We ran HSE06@PBE on a substitutional carbon impurity at the nitrogen site (C(N)) (site 3 of 8) in monoclinic SnGeSi₄N₈ (space group Pm, monoclinic) (1/16 substitution) and found that its computed HOMO-LUMO energy gap ΔEHL is 2.119 eV, its net spin magnetization integrated over the cell is 1 Bohr magnetons and its maximum local spin moment is 0.230 Bohr magnetons.
We ran PBE+D3(BJ) on neutral interstitial tin (Snᵢ) in trigonal Sn₂S₃Se (space group P3m1, trigonal) (24 atoms/cell) and found that its computed HOMO-LUMO energy gap ΔEHL is 0.000 eV.
We ran HSE06@PBE on monoclinic Ta₄As₃P (space group C2, monoclinic) (remark: doubtful) and found that its computed HOMO-LUMO energy gap ΔEHL is 0.334 eV.
We ran SCAN on a neutral Si vacancy (site 9 of 11) in Ge3Si11 (space group R3m) (42-atom cell) and found that its computed HOMO-LUMO energy gap ΔEHL is 0.000 eV.